C15 Laves phase BaPt₂, (111) slab, Pt termination above Ba by r²SCAN → electron work function 3.1 eV
NbP (P-6m2, #187), (10-10) slab, P termination above Nb by r²SCAN → electron work function 5.6 eV
NbAu₂ (P6/mmm, #191), (10-11) slab, Au termination above Nb by r²SCAN → electron work function 4.7 eV
D024 TiPd₃, (10-10) slab, 2 Pd termination above Ti₂Pd₂ by r²SCAN → electron work function 4.8 eV